First-principles data

crystal & space group & case & functional & result \\
\hline
Mg2Ge2As3P & C2 & - & derived from HSE06, and from the study of doping limits (r2SCAN+rVV10, against HSE06's band edges) & Fermi energy range ΔEF between the two doping limits 1.33 eV \\
BaBiO3 (barium bismuth oxide) & Pm-3m & - & r2SCAN+rVV10 & ΔHf -2.04 eV per atom \\
MgTi3N (magnesium titanium nitride) & Pm-3m & - & DFT (r2SCAN) & net magnetization 0.00 μB/atom \\
ZrNiGe2 & P4/nmm & (113) surface & DFT (r2SCAN) & WF 4.11 eV \\